compound, space group, system, theory, remark, result
Hf1 S2 Ta1 Te2, #156, -, r2SCAN+rVV10, -, DOS near E_F (about ±0.4 eV) 0.428 states/eV per atom
TaCuAl6, P4/mmm, "Zn substituting for Cu, 1 in 4", optB88-vdW, doubtful: it includes the strain energy of another functional's geometry, substitution energy 0.4 eV